Computed values

HSE06 on r2SCAN geometries run on am-InGaZnO4, O atom (bonded to 2 Ga and 1 Zn; 3.74 Å from the defect) at an O vacancy holding one H (charge +1; as H on metal; the missing O was bonded to 2 Ga and 1 Zn; nearest metals Ga at 1.8 Å, Zn at 1.8 Å, Ga at 2.9 Å, Zn at 3.8 Å and Ga at 3.9 Å) (remark: such values missed their lab check; a learned potential made the glass) finished: C_Q(¹⁷O) = 4.65 MHz